amorphous InGaZnO4 (cooled at 3 K/ps), O atom (bonded to 2 In and 2 Zn; 3.24 Å from the defect) at interstitial H (charge +1; as a hydroxyl; nearest metals Zn at 2.3 Å, Ga at 2.4 Å, In at 2.5 Å, In at 2.8 Å and Zn at 3.0 Å) / r²SCAN (remark: not checked against measurements; a learned potential made the glass; includes a lasting rearrangement of the glass; without the cell's charged background, about 0.2 eV higher per unit of positive charge; with the core hole its sign may differ) / O 1s binding energy shift without final-state effects, relative to the O average in the defect-free film 0.38 eV / O 1s BE shift (initial state only, same atom, defective minus pristine) 0.05 eV